Interstitial H in Tb2ThNi2 in C2/m was studied in r2SCAN meta-GGA (remark: 4f moments left out), where its H binding energy (one added atom) equals 0.81 eV, its relaxation volume of one H interstitial equals 5.4 Å3 and its net spin moment change of the simulation cell after inserting one hydrogen atom equals 0.59 μB.

AcSi2P2N7 in Pmn21 was studied in r2SCAN meta-GGA, where its D$_{calc}$ equals 5.24 g cm⁻³ and its crystal binding energy relative to isolated atoms equals 5.66 eV/atom.

ZrMnAs in P-62m, #189 was studied in r2SCAN meta-GGA, where its net magnetic moment μ equals 0.00 Bohr magnetons per atom.

Within r2SCAN meta-GGA, MgRh$_{6}$P$_{4}$ in P-6m2, #187 is found to have a D$_{calc}$ of 8.42 g cm⁻³, a decomposition energy (negative if stable) of 32 meV atom⁻¹, a crystal binding energy relative to isolated atoms of 5.16 eV/atom and a density of states at the Fermi level of 0.40 per eV per atom.

WS$_{2}$ grown at 600 °C (anion share 0.7) with Nb at a doping level of 10^20.62 cm⁻³ was studied in VASP (PBEsol with hybrid band edges), where its log₁₀ of the free-hole density n$_{h}$ in cm⁻³ equals 20.62, its acceptor ionization energy equals 0.186 eV and its dopant chemical potential relative to saturation equals 0.382 eV.

Within r2SCAN meta-GGA, rutile platinum dioxide is found to have an average volume per atom of 10.9 A^3/atom.

A hydrogen interstitial defect in orthorhombic dinickel silicide was studied in r2SCAN meta-GGA, where its H binding energy (one added atom) equals -0.97 eV, its relaxation volume of one H interstitial equals 2.5 Å3 and its net spin moment change of the simulation cell after inserting one hydrogen atom equals 0.00 μB.

YPd2Bi in Fm-3m (compare: mixture) was studied in RPBE against the same mixture, where its RPBE formation energy with respect to the mixture of competing phases equals 69 meV atom⁻¹.

Within r2SCAN+rVV10, TlLuO$_{2}$Cl$_{2}$ in P2$_{1}$/m, #11 is found to have a net magnetic moment μ of 0.00 Bohr magnetons per atom.

Within our DFT code (PBE), Ti Σ7(21-30) GB + 2Ni is found to have an interfacial separation energy of 3.43 J m⁻² and a segregation energy E$_{seg}$ of -1.03 eV per solute.

Within VASP (PBEsol with hybrid band edges), Si:Al ([Al] = 10^20 cm⁻³) grown at 1200 °C (remark: in holes, at the solubility limit) is found to have a log₁₀ of the upper limit on doping in cm⁻³ of 19.59.

Within r2SCAN meta-GGA, OsPtBe$_{2}$ in Fm-3m, #225 is found to have a formation energy of -0.36 eV/atom.

The (100) surface of BaPtSi3 in I4mm was studied in r2SCAN meta-GGA, where its specific surface energy equals 0.85 J m⁻².

The (111) facet of half-Heusler LuNiSb (spin-unpolarized) was studied in r2SCAN+rVV10 (remark: may be polar), where its specific surface energy equals 1.91 J m⁻².

The (0001) facet of CsSbO$_{3}$ in R-3, #148 was studied in r2SCAN+rVV10, where its E$_{vac}$ − E$_{VBM}$ (semilocal DFT) equals 3.90 eV and its electron affinity at the semilocal level equals 0.82 eV.

MgPtP in Pnma, #62 was studied in DFT (PBEsol), where its D$_{calc}$ equals 8.84 g cm⁻³ and its density of states at the Fermi level equals 0.33 per eV per atom.

Within VASP (PBEsol with hybrid band edges), WSe$_{2}$ grown at 1100 °C (anion share 0.7) with Ta at a doping level of 10^20.55 cm⁻³ is found to have a log₁₀ of the free-hole density n$_{h}$ in cm⁻³ of 20.55, an acceptor ionization energy of 0.158 eV and a dopant chemical potential relative to saturation of -0.164 eV.

Within r2SCAN+rVV10, the (112) facet of thallium hexafluoroaluminate (Tl$_{3}$AlF$_{6}$) in I4/m, #87 is found to have a specific surface energy of 0.35 J m⁻².

Within r2SCAN meta-GGA, Mg$_{3}$Ti$_{2}$O$_{5}$ in R-3m, #166 is found to have a compression modulus of 201 GPa.

Within r2SCAN meta-GGA, Dy$_{2}$MgPd$_{2}$ in P4/mbm, #127 is found to have a formation energy of -0.81 eV/atom.

Within r2SCAN meta-GGA, LaTh$_{2}$GaAs$_{2}$ in Imm2, #44 is found to have a formation energy of -1.27 eV/atom.

Within our DFT code (PBEsol), Si: silicon with 2 C and 1 O added, and 1 Si removed, structure 0ca7ec is found to have an E$_{rel}$ (start = 0) of -1.27 eV.

barium disilicate (BaSi$_{2}$O$_{5}$) in Pmn2$_{1}$, #31 was studied in r2SCAN meta-GGA, where its Wulff-shape surface energy Σγ_hkl A$_{hkl}$/ΣA_hkl equals 0.90 J m⁻², its Wulff area ratio A$_{hkl}$/A$_{total}$ for the dominant form equals 49 %, its Wulff shape flatness equals 2.16, its crystal elongation from the Wulff construction equals 1.04, its ECS sphericity equals 0.81 and its E$_{form}$ (5 nm NP) equals -3.048 eV/atom.

CsCuAu$_{2}$S$_{2}$ in P-31m, #162 was studied in HSE06 hybrid DFT, where its calculated lowest direct bandgap equals 2.96 eV.

Within r2SCAN meta-GGA, Ca$_{2}$ScPt$_{5}$B$_{2}$ in P4/mbm, #127 is found to have a formation energy of -0.79 eV/atom.

Within r2SCAN+rVV10, AgSb$_{2}$Te$_{4}$ in R-3m, #166 is found to have a calculated band gap of 0.00 eV.

ErCu2Si2 in I4/mmm was studied in DFT (PBE), where its formation energy equals -0.58 eV/atom.

PbTh(PO4)2 in I-4m2 was studied in r2SCAN meta-GGA, where its net magnetic moment μ equals 0.00 Bohr magnetons per atom.

Ni3Sb2Se2 in R-3m was studied in r2SCAN meta-GGA, where its net magnetic moment μ equals 0.00 Bohr magnetons per atom.

Within r2SCAN+rVV10, ThNTe in I4/mmm, #139 is found to have a D$_{calc}$ of 8.34 g cm⁻³ and a crystal binding energy relative to isolated atoms of 6.29 eV/atom.

ErNiPb in F-43m, #216 was studied in DFT (PBEsol), where its formation energy equals -0.43 eV/atom.

Within r2SCAN meta-GGA, ScCo$_{6}$P$_{4}$ in P-6m2, #187 is found to have a formation energy of -0.71 eV/atom.